| compound | case | method | remark | slab energy in excess of the bulk crystal divided by the total area of both surfaces [J m⁻²] | E − E(bulk monoclinic P21/c) [meV per cation] | energy of the modified slab minus that of the bare slab, per pair of charges added to the faces [eV] |
|---|---|---|---|---|---|---|
| Pca2_1 Hf$_{0.5}$Zr$_{0.5}$O$_2$ (111) slab in vacuum (5 cation layers) | polar axis c, Hf and Zr in alternate planes, with 1 × (O²⁻ added on the positive face and O²⁻ taken off on the negative face) per 45 Å² cell | r2SCAN+rVV10 | not checked against measurements; includes the effect of the field from its faces' net charge | 1.656 | 507.8 | -0.036 |